Calculated properties

Formula  System  Theory  Remark  Result
bare Cu(111) slab  reaction [C6H6N]* + Ir(MeCp)(chd) → MeCp* + [C6H6N]Ir(chd) (Ir(MeCp)(chd) = (1,3-cyclohexadiene)(methylcyclopentadienyl)iridium) at a full inhibitor layer of aniline (bound by aniline → C6H6N* + ½ H2; 5.4 per nm²), less one molecule per cell,, supercell area 1.48 nm², p_gas = 10 Pa  transition-state theory on rev-vdW-DF2//r2SCAN+rVV10  not checked against measurements; an inhibitor lifts off the surface, over an unknown barrier; from a constrained structure, not a true saddle; includes a rearrangement of the surface; the products lie above the transition state; the top may be a constrained point on the way into the layer; with estimated vibrations  Arrhenius activation energy of the surface reaction starting from the adsorbed state at 250 °C 2.33 eV; log10[k(250 °C)/s⁻¹] for the adsorbed precursor state reacting -8.7; decadic logarithm of the reverse reaction rate constant, k in s⁻¹, at 250 °C 5.7; log10 of the reaction probability per impingement at T = 250 °C -23.2
amorphous HfO2 with a surface F density of 6.7 nm⁻²  reaction Ru(tmm)(CO)3 → Ru(tmm)(CO)2* + CO (Ru(tmm)(CO)3 = tricarbonyl(trimethylenemethane)ruthenium), supercell area 1.19 nm², p_gas = 10 Pa  transition-state theory on optB88-vdW//r2SCAN+rVV10  r2SCAN+rVV10 missed its lab check on sticking probabilities; one patch of a glass that a learned potential made; the slab has a lower form  Arrhenius activation energy of the surface reaction starting from the adsorbed state at 250 °C 1.64 eV; log10[k(250 °C)/s⁻¹] for the adsorbed precursor state reacting -3.0; decadic logarithm of the reverse reaction rate constant, k in s⁻¹, at 250 °C 12.2; log10 of the reaction probability per impingement at T = 250 °C -11.3
Si(100)-2×1 fully covered by H–Si–Si–NH2 dimers with the same orientation along the row  reaction N-H* + Ru(tmm)(CO)3 → N-Ru(CO)3(tmm·H)* (Ru(tmm)(CO)3 = tricarbonyl(trimethylenemethane)ruthenium), supercell area 1.18 nm², p_gas = 10 Pa  transition-state theory on optB88-vdW//r2SCAN+rVV10  r2SCAN+rVV10 missed its lab check on sticking probabilities; the saddle may be that of another motion; with estimated vibrations  Arrhenius activation energy of the surface reaction starting from the adsorbed state at 250 °C 0.99 eV; log10[k(250 °C)/s⁻¹] for the adsorbed precursor state reacting 2.2; decadic logarithm of the reverse reaction rate constant, k in s⁻¹, at 250 °C 7.5; log10 of the gross forward rate per site in s⁻¹ at 250 °C, not corrected for the reverse reaction -5.6
OH-terminated amorphous Al2O3 (7.2 OH nm⁻²)  reaction [C2H5S2]* + MoCl5 → Cl* + [C2H5S2]MoCl4 at a full inhibitor layer of 1,2-ethanedithiol (bound by ethanedithiol + OH* → C2H5S2* + H2O; 2.7 per nm²), supercell area 1.11 nm², p_gas = 10 Pa  transition-state theory on r2SCAN+rVV10  not checked against measurements; an unconfirmed saddle; one patch of a glass that a learned potential made; the slab has a lower form; with estimated vibrations  Arrhenius activation energy of the surface reaction starting from the adsorbed state at 400 °C 0.30 eV; log10[k(400 °C)/s⁻¹] for the adsorbed precursor state reacting 11.0; decadic logarithm of the reverse reaction rate constant, k in s⁻¹, at 400 °C 7.8; log10 of the reaction probability per impingement at T = 400 °C 0.0
bare W(110)  reaction MoOCl4 → MoOCl3* + Cl* at a full inhibitor layer of butanethiol (bound by BuSH → C4H9S* + ½ H2; 6.1 per nm²), 1.48 nm² cell, gas at 10 Pa  transition-state theory on optB88-vdW//r2SCAN+rVV10  not checked against measurements; each molecule is taken to wait as the bound ion; from a constrained structure, not a true saddle; the adsorbed precursor is ionized, so this holds only at about one per cell; the inhibitors move aside, over an unknown barrier; the top may be a constrained point on the way into the layer; with estimated vibrations  Arrhenius activation energy of the surface reaction starting from the adsorbed state at 400 °C 2.80 eV; log10[k(400 °C)/s⁻¹] for the adsorbed precursor state reacting -8.8; log10 of the gross forward rate per site in s⁻¹ at 400 °C, not corrected for the reverse reaction -9.4
amorphous SiO2 with a methylated surface, used as a model of SiOCH, having 2.8 Si-CH3 and 1.4 OH per square nanometer  reaction O-H* + Ru(tmm)(CO)3 → O-Ru(CO)3(tmm·H)* (Ru(tmm)(CO)3 = tricarbonyl(trimethylenemethane)ruthenium) at a full inhibitor layer of (tert-butyl)(dimethylamino)dimethylsilane (bound by SiMe2(tBu)(NMe2) + H* → SiC6H15* + C2H7N; 0.7 per nm²), supercell area 1.45 nm², p_gas = 10 Pa  transition-state theory on r2SCAN+rVV10  not checked against measurements; one patch of a glass that a learned potential made; the slab may have a lower form; with estimated vibrations  Arrhenius activation energy of the surface reaction starting from the adsorbed state at 250 °C 1.76 eV; base-10 logarithm of the Arrhenius A factor for reaction from the adsorbed precursor state in s⁻¹ at 250 °C 13.1; log10[k(250 °C)/s⁻¹] for the adsorbed precursor state reacting -3.9; decadic logarithm of the reverse reaction rate constant, k in s⁻¹, at 250 °C 4.7; log10 of the gross forward rate per site in s⁻¹ at 250 °C, not corrected for the reverse reaction -12.8
clean TiN(100)  reaction C6H5S* + H2 → PhSH + H* at a full inhibitor layer of benzenethiol (bound by PhSH → C6H5S* + ½ H2; 2.8 per nm²), supercell area 1.78 nm², p_gas = 10 Pa  transition-state theory on rev-vdW-DF2//r2SCAN+rVV10  r2SCAN+rVV10 missed its lab check on layers' densities and losses  Arrhenius activation energy of the surface reaction starting from the adsorbed state at 250 °C 0.83 eV; log10[k(250 °C)/s⁻¹] for the adsorbed precursor state reacting 4.6; decadic logarithm of the reverse reaction rate constant, k in s⁻¹, at 250 °C 12.6; log10 of the reaction probability per impingement at T = 250 °C -16.8
a-MoO3 surface (4.1 OH nm⁻²) representing the native oxide of molybdenum  reaction Ru(EtCp)2 → C14H17Ru* + H* (by C-H scission; Ru(EtCp)2 = bis(ethylcyclopentadienyl)ruthenium) at a full inhibitor layer of acetic acid (bound by AcOH + OH* → C2H3O2* + H2O; 4.1 per nm²), supercell area 1.46 nm², p_gas = 10 Pa  transition-state theory on optB88-vdW//r2SCAN+rVV10  not checked against measurements; a structure isn't fully relaxed; its electronic state is in doubt; one patch of a glass that a learned potential made; other bonds change too; the reference layer relaxed to a lower form; with estimated vibrations  Arrhenius activation energy of the surface reaction starting from the adsorbed state at 250 °C 0.73 eV; log10[k(250 °C)/s⁻¹] for the adsorbed precursor state reacting 5.3; log10 of the gross forward rate per site in s⁻¹ at 250 °C, not corrected for the reverse reaction -0.7
bare Co(0001)  reaction C2H3O2* + H2O → AcOH + OH* at a full inhibitor layer of acetic acid (bound by AcOH → C2H3O2* + ½ H2; 6.8 per nm²), 1.47 nm² cell, gas at 10 Pa  transition-state theory on optB88-vdW//r2SCAN+rVV10  r2SCAN+rVV10 missed its lab check on layers' densities and losses; an upper limit; from a constrained structure, not a true saddle; with estimated vibrations  Arrhenius activation energy of the surface reaction starting from the adsorbed state at 250 °C 0.60 eV; log10[k(250 °C)/s⁻¹] for the adsorbed precursor state reacting 9.4; log10 of the reaction probability per impingement at T = 250 °C -2.4
unpassivated (111)-oriented CoSi2 with a terminal Si-Co-Si trilayer  reaction Hf(NMe2)4 → Hf(NMe2)3* + NMe2* (Hf(NMe2)4 = tetrakis(dimethylamido)hafnium) at a full inhibitor layer of aniline (bound by aniline → C6H6N* + H*; 3.6 per nm²), supercell area 1.10 nm², p_gas = 10 Pa  transition-state theory on rev-vdW-DF2//r2SCAN+rVV10  not checked against measurements; a surface atom is drawn up, over an unknown barrier; from a constrained structure, not a true saddle; with estimated vibrations  Arrhenius activation energy of the surface reaction starting from the adsorbed state at 250 °C 3.86 eV; log10[k(250 °C)/s⁻¹] for the adsorbed precursor state reacting -29.8; log10 of the reaction probability per impingement at T = 250 °C -43.7
bare Ru(10-10) slab  reaction Ru(EtCp)2 → C14H17Ru* + H* (by C-H scission; Ru(EtCp)2 = bis(ethylcyclopentadienyl)ruthenium) at a full inhibitor layer of (dimethylamino)trimethylsilane (bound by SiMe3(NMe2) → SiC5H14N* + ½ H2; 2.2 per nm²), supercell area 0.92 nm², p_gas = 10 Pa  transition-state theory on rev-vdW-DF2//r2SCAN+rVV10  not checked against measurements; its electronic state is in doubt; r2SCAN+rVV10's magnetism here may be an artefact; with estimated vibrations  Arrhenius activation energy of the surface reaction starting from the adsorbed state at 250 °C 0.54 eV; log10[k(250 °C)/s⁻¹] for the adsorbed precursor state reacting 8.4; decadic logarithm of the reverse reaction rate constant, k in s⁻¹, at 250 °C 6.3; log10 of the reaction probability per impingement at T = 250 °C -1.7
4H-SiC(0001) slab with every top-layer silicon atom terminated by one hydrogen atom  reaction Ru(tmm)(CO)3 → Ru(tmm)(CO)2* + CO (Ru(tmm)(CO)3 = tricarbonyl(trimethylenemethane)ruthenium), supercell area 0.98 nm², p_gas = 10 Pa  transition-state theory on HSE06-D3(BJ)//r2SCAN+rVV10  r2SCAN+rVV10 missed its lab check on sticking probabilities; on the hexagonally stacked one of this polytype's two terraces  Arrhenius activation energy of the surface reaction starting from the adsorbed state at 250 °C 1.88 eV; log10[k(250 °C)/s⁻¹] for the adsorbed precursor state reacting -4.1; decadic logarithm of the reverse reaction rate constant, k in s⁻¹, at 250 °C 4.8; log10 of the reaction probability per impingement at T = 250 °C -17.5